Computed values

Crystal, Space group, Functional, Result
NiLa2Sb, Amm2, MACE-MPA-0 (machine-learned potential), arithmetic mean of the Voigt and Reuss shear moduli 23.14 GPa; polycrystalline Young's modulus (Hill) 59.94 GPa; polycrystalline Poisson's ratio ν (Hill average) 0.295; polycrystalline longitudinal elastic wave velocity vl 3.420 km s⁻¹; vt (polycrystal) 1.845 km s⁻¹; elastic Debye temperature θD 201.9 K
Sn2Ca3GeTe6, P1, PBEsol, arithmetic mean of the Voigt and Reuss shear moduli 21.20 GPa; polycrystalline Young's modulus (Hill) 53.57 GPa; highest Gamma-point phonon wavenumber of the calculated cell 180.2 cm-1; ΔH_mix relative to CaGeTe2 (Pm) and CaSnTe2 (Pm) 0.865 meV atom⁻¹; polycrystalline Poisson's ratio ν (Hill average) 0.263; polycrystalline longitudinal elastic wave velocity vl 3.494 km s⁻¹